DFT results

cubic trizinc diantimonide [Pn-3m, cubic] (at 3 GPa) was studied in DFT (PBEsol) (remark: doubtful), where its electronic DOS in a window of about ±0.2 eV centered on the Fermi energy equals 0.256 states/eV per atom.

monoclinic W2Mo5 [C2/m, monoclinic] (-0.5% uniaxial strain along [001]) was studied in DFT (PBEsol), where its electronic DOS in a window of about ±0.2 eV centered on the Fermi energy equals 0.567 states/eV per atom, its strain energy per atom equals 0.449 meV per atom and its uniaxial stress (tension positive) equals -1.738 GPa.

Within DFT (PBE), trigonal Cu2ZnHfO4 [P-3m1, trigonal] is found to have an electronic DOS in a window of about ±0.2 eV centered on the Fermi energy of 0.565 states/eV per atom, a spin polarisation in the vicinity of the Fermi level of -17.26 % and a largest local magnetic moment (spin contribution) of 0.078 μ_B.

hexagonal cobalt disilicide [P6/mmm, hexagonal] was studied in DFT (PBEsol), where its electronic DOS in a window of about ±0.2 eV centered on the Fermi energy equals 0.921 states/eV per atom, its average Fermi velocity equals 3.756 10⁵ m/s, its spin polarisation in the vicinity of the Fermi level equals 3.67 %, its largest local magnetic moment (spin contribution) equals 0.350 μ_B and its relative energy vs. the Cmce polymorph equals 786.2 meV per atom.

RuSi2 [Fm-3m] was studied in DFT (PBE), where its electronic DOS in a window of about ±0.2 eV centered on the Fermi energy equals 0.759 states/eV per atom and its average Fermi velocity equals 5.613 10⁵ m/s.

Within DFT (PBEsol), tetragonal TiNbRu4Al2 [P4/mmm, tetragonal] (+1% biaxial strain in the (001) plane) is found to have an electronic DOS in a window of about ±0.2 eV centered on the Fermi energy of 0.630 states/eV per atom, a strain energy per atom of 3.320 meV per atom and a direction-averaged in-plane stress σip (positive for tension) of 4.086 GPa.

Within DFT (PBE), BaCaNb2O6 [P4/mmm] (remark: doubtful) is found to have an electronic DOS in a window of about ±0.2 eV centered on the Fermi energy of 0.244 states/eV per atom.

cubic Co2AgSn [Fm-3m, cubic] was studied in LAK (remark: not the ground state; doubtful: the cell isn't fully relaxed), where its electronic DOS in a window of about ±0.2 eV centered on the Fermi energy equals 1.693 states/eV per atom, its average Fermi velocity equals 2.229 10⁵ m/s, its spin polarisation in the vicinity of the Fermi level equals -84.39 % and its largest local magnetic moment (spin contribution) equals 1.938 μ_B.

Within DFT (PBEsol), orthorhombic Fe2CoPt2Ir3 [Pmm2, orthorhombic] (-1% biaxial strain in the (010) plane) is found to have an electronic DOS in a window of about ±0.2 eV centered on the Fermi energy of 1.103 states/eV per atom, a spin polarisation in the vicinity of the Fermi level of 3.47 %, a largest local magnetic moment (spin contribution) of 2.818 μ_B, a strain energy per atom of 3.576 meV per atom and a direction-averaged in-plane stress σip (positive for tension) of -4.270 GPa.

trigonal GaVCSn [P3m1, trigonal] (on the lattice of GaVCGe) was studied in vdW-DF-cx, where its electronic DOS in a window of about ±0.2 eV centered on the Fermi energy equals 0.636 states/eV per atom and its average Fermi velocity equals 2.732 10⁵ m/s.

Within DFT-LDA, half-Heusler CoMnSb [F-43m] is found to have an electronic DOS in a window of about ±0.2 eV centered on the Fermi energy of 0.503 states/eV per atom, an average Fermi velocity of 3.878 10⁵ m/s, a spin polarisation in the vicinity of the Fermi level of 99.93 % and a largest local magnetic moment (spin contribution) of 2.783 μ_B.

Within DFT (PBE), rhombohedral Li2Sn2C3 [R3m, rhombohedral] (at 6 GPa) is found to have an electronic DOS in a window of about ±0.2 eV centered on the Fermi energy of 0.309 states/eV per atom.

Pt3NiGeSi3 [Pm] was studied in DFT (PBEsol), where its electronic DOS in a window of about ±0.2 eV centered on the Fermi energy equals 0.279 states/eV per atom.

Fe2PtPd [Pmmm] (on the lattice of Fe2PtNi) was studied in BLYP, where its electronic DOS in a window of about ±0.2 eV centered on the Fermi energy equals 0.572 states/eV per atom, its average Fermi velocity equals 4.812 10⁵ m/s, its spin polarisation in the vicinity of the Fermi level equals -39.48 % and its largest local magnetic moment (spin contribution) equals 2.729 μ_B.

Within DFT (PBEsol), hcp osmium (+2% uniaxial strain along [11-20], other dimensions held) is found to have an electronic DOS in a window of about ±0.2 eV centered on the Fermi energy of 0.588 states/eV per atom, an average Fermi velocity of 7.780 10⁵ m/s, a strain energy per atom of 12.74 meV per atom and a uniaxial stress (tension positive) of 14.34 GPa.

Ta3Ru2 [P4/mmm] (-0.5% biaxial strain in the (100) plane) was studied in DFT (PBE), where its electronic DOS in a window of about ±0.2 eV centered on the Fermi energy equals 0.937 states/eV per atom.

Within DFT (PBEsol), monoclinic VPtTe4 [P2/m, monoclinic] (+1.5% uniaxial strain along [001]) is found to have an electronic DOS in a window of about ±0.2 eV centered on the Fermi energy of 0.584 states/eV per atom, a spin polarisation in the vicinity of the Fermi level of 45.18 % and a largest local magnetic moment (spin contribution) of 1.566 μ_B.

Within LAK, orthorhombic Sr2GaAl2Ge [Pmm2, orthorhombic] (+1.5% biaxial strain in the (100) plane) is found to have an electronic DOS in a window of about ±0.2 eV centered on the Fermi energy of 0.275 states/eV per atom.

Within MS2, cubic Pt2ReGa [Fm-3m, cubic] is found to have an electronic DOS in a window of about ±0.2 eV centered on the Fermi energy of 1.103 states/eV per atom and an average Fermi velocity of 3.008 10⁵ m/s.

Within PBE+D3(BJ), monoclinic ScTaBi2Cl2 [P2/m, monoclinic] (at 4 GPa) is found to have an electronic DOS in a window of about ±0.2 eV centered on the Fermi energy of 0.510 states/eV per atom.

rhombohedral WMo6 [R-3, rhombohedral] was studied in DFT (PBEsol), where its electronic DOS in a window of about ±0.2 eV centered on the Fermi energy equals 0.611 states/eV per atom.

trigonal titanium disulphide [P-3m1, trigonal] (+2.4% uniaxial strain along [1-100]) was studied in optB88-vdW (remark: doubtful), where its electronic DOS in a window of about ±0.2 eV centered on the Fermi energy equals 0.125 states/eV per atom.

tetragonal Cs2AuBiBr6 [P4/mmm, tetragonal] was studied in PBE+D3(BJ) (remark: doubtful), where its electronic DOS in a window of about ±0.2 eV centered on the Fermi energy equals 0.149 states/eV per atom.

A sheet of CrBi2S2Te2 (+3% biaxial strain in its plane) was studied in DFT (PBEsol), where its electronic DOS in a window of about ±0.2 eV centered on the Fermi energy equals 0.545 states/eV per atom, its spin polarisation in the vicinity of the Fermi level equals 99.36 % and its largest local magnetic moment (spin contribution) equals 3.367 μ_B.

Within DFT-LDA, trigonal Zr2S3Te [P3m1, trigonal] (+3% biaxial strain in the (0001) plane, other dimensions held) is found to have an electronic DOS in a window of about ±0.2 eV centered on the Fermi energy of 0.355 states/eV per atom.

monoclinic PdCu5 [C2/m, monoclinic] (+1.6% biaxial strain in the (010) plane) was studied in DFT (PBEsol), where its electronic DOS in a window of about ±0.2 eV centered on the Fermi energy equals 0.333 states/eV per atom.

Within DFT (PBE), FeCoNi2 [Fm-3m] is found to have an electronic DOS in a window of about ±0.2 eV centered on the Fermi energy of 1.715 states/eV per atom, an average Fermi velocity of 1.991 10⁵ m/s, a spin polarisation in the vicinity of the Fermi level of -81.56 % and a largest local magnetic moment (spin contribution) of 2.725 μ_B.

monoclinic TiMoS3 [P21/m, monoclinic] was studied in DFT (r2SCAN), where its electronic DOS in a window of about ±0.2 eV centered on the Fermi energy equals 0.330 states/eV per atom.

Within DFT (r2SCAN), L10 NbIr is found to have an electronic DOS in a window of about ±0.2 eV centered on the Fermi energy of 0.777 states/eV per atom and an average Fermi velocity of 6.417 10⁵ m/s.

hexagonal YGa2 [P6/mmm, hexagonal] was studied in WC, where its electronic DOS in a window of about ±0.2 eV centered on the Fermi energy equals 0.412 states/eV per atom and its average Fermi velocity equals 6.445 10⁵ m/s.

Within LAK, orthorhombic SnPbGe2 [Pmn21, orthorhombic] is found to have an electronic DOS in a window of about ±0.2 eV centered on the Fermi energy of 0.052 states/eV per atom.

Within DFT-LDA, orthorhombic NbWCN [Pmm2, orthorhombic] is found to have an electronic DOS in a window of about ±0.2 eV centered on the Fermi energy of 0.119 states/eV per atom.